Compound & Space group & System & Theory & Remark & Result \\
\hline
Cu & Fm3̄m & Oᵢ diffusion, at 1 bar O₂, assuming a dilute solution and no compound formation & RPBE + harmonic transition-state theory on rescaled r2SCAN geometries and vibrations & the same calculation in r2SCAN missed its lab check on diffusivities & log10 permeability in atoms/(m·s) at 100 °C 5.4; log10 permeability in atoms/(m·s) at 400 °C 11.0; log10 permeability in atoms/(m·s) at 800 °C 13.7 \\
AlCTi₂ & P6₃/mmc & Hᵢ diffusion, in the (001) plane, along the overall fastest direction, excluding tunneling, 1 bar H₂ atmosphere, hypothetical dilute solution without compound formation & r2SCAN+rVV10 + harmonic transition-state theory on rescaled r2SCAN geometries and vibrations & not checked against measurements & log10 permeability in atoms/(m·s) at 800 °C 18.7 \\
Mo₃Si & Pm3̄n & Fᵢ diffusion, at 1 bar F₂, assuming a dilute solution and no compound formation & r2SCAN + harmonic transition-state theory & not checked against measurements & log10 permeability in atoms/(m·s) at 100 °C -14.1; log10 permeability in atoms/(m·s) at 400 °C 0.2; log10 permeability in atoms/(m·s) at 800 °C 6.9 \\
TiSi2 & Fddd & O migration by the interstitial mechanism, with a the shortest axis and c the longest, in the fastest direction, along [100], under 1 bar of O2, as if the solution stayed dilute and no compound formed & RPBE + harmonic transition-state theory on rescaled r2SCAN geometries and vibrations & not checked against measurements; reaching this path from the most stable site may cost more; beyond the dilute limit, so only a formal value & log10 permeability in atoms/(m·s) at 100 °C 18.6; log10 permeability in atoms/(m·s) at 400 °C 18.2 \\
HfN & Fm3̄m & Fᵢ diffusion, at 1 bar F₂, assuming a dilute solution and no compound formation & RPBE + harmonic transition-state theory on rescaled r2SCAN geometries and vibrations & not checked against measurements & log10 permeability in atoms/(m·s) at 100 °C -13.9; log10 permeability in atoms/(m·s) at 400 °C 0.2; log10 permeability in atoms/(m·s) at 800 °C 6.8 \\
AlNi & Pm3̄m & Brᵢ diffusion, exposed to HBr and H₂ at 1 bar each, extrapolated from infinite dilution, ignoring compound formation & r2SCAN + harmonic transition-state theory & not checked against measurements; the small cell strains the interstitial, raising its energy; the small cell strains the saddle, raising its energy & log10 permeability in atoms/(m·s) at 100 °C -101.4; log10 permeability in atoms/(m·s) at 400 °C -48.6; log10 permeability in atoms/(m·s) at 800 °C -24.1 \\
RhSi & Pnma & Hᵢ diffusion, tunnelling ignored, direction of most rapid transport, little anisotropy, exposed to 1 bar of H₂ gas, dilute limit assumed, formation of compounds disregarded & r2SCAN + harmonic transition-state theory & not checked against measurements & log10 permeability in atoms/(m·s) at 100 °C 4.1; log10 permeability in atoms/(m·s) at 400 °C 10.9; log10 permeability in atoms/(m·s) at 800 °C 14.1 \\
W & Pm3̄n & Hᵢ diffusion, without tunneling correction, p(H₂) = 1 bar, dilute limit assumed, compound formation ignored & r2SCAN + harmonic transition-state theory & this method missed its lab check on activation energies & log10 permeability in atoms/(m·s) at 100 °C 7.2; log10 permeability in atoms/(m·s) at 400 °C 12.5; log10 permeability in atoms/(m·s) at 800 °C 14.9 \\
NTi & Fm3̄m & Sᵢ diffusion, at rest S takes a site of N and pushes that atom out, under 1 bar of S2, as if the solution stayed dilute and no compound formed & r2SCAN+rVV10 + harmonic transition-state theory on rescaled r2SCAN geometries and vibrations & not checked against measurements; the small cell strains the interstitial, raising its energy; the small cell strains the saddle, raising its energy & log10 permeability in atoms/(m·s) at 100 °C -112.8; log10 permeability in atoms/(m·s) at 400 °C -54.6; log10 permeability in atoms/(m·s) at 800 °C -27.6 \\
IrSi & Pnma & Nᵢ diffusion, along the fastest direction [010], p(N₂) = 1 bar, assuming a dilute solution and no compound formation & PBEsol + harmonic transition-state theory on rescaled r2SCAN geometries and vibrations & not checked against measurements; reaching this path from the most stable site may cost more & log10 permeability in atoms/(m·s) at 100 °C -19.9; log10 permeability in atoms/(m·s) at 400 °C -3.2; log10 permeability in atoms/(m·s) at 800 °C 4.6 \\
AlCo & Pm3̄m & Sᵢ diffusion, at 1 bar S₂, assuming a dilute solution and no compound formation & PBEsol + harmonic transition-state theory on rescaled r2SCAN geometries and vibrations & not checked against measurements; run without spin, though r2SCAN would give the crystal moments; the small cell strains the interstitial, raising its energy; the small cell strains the saddle, raising its energy & log10 permeability in atoms/(m·s) at 100 °C -49.5; log10 permeability in atoms/(m·s) at 400 °C -19.6; log10 permeability in atoms/(m·s) at 800 °C -5.8 \\
AlRu & Pm3̄m & Sᵢ diffusion, at 1 bar S₂, assuming a dilute solution and no compound formation & RPBE + harmonic transition-state theory on rescaled r2SCAN geometries and vibrations & not checked against measurements & log10 permeability in atoms/(m·s) at 100 °C -29.5; log10 permeability in atoms/(m·s) at 400 °C -8.4; log10 permeability in atoms/(m·s) at 800 °C 1.4 \\